DFT results

Crystal & Symmetry & Method & Volume [Å³ per atom] \\
\hline
Pd6Ge2Si & P-6 & GGA-PBEsol & 14.5 \\
GdCuMnGe2 & I-4m2 & HSE06 & 18.2 \\